Computed values

formula & theory & minimum distance across the interface d$_{min}$ [angstrom] & interface dipole potential step ΔV [eV] \\
\hline
monoclinic MoO$_{2}$(010)/cubic SrN$_{2}$O$_{6}$(111) interface & r2SCAN+rVV10 & 2.08 & 0.339 \\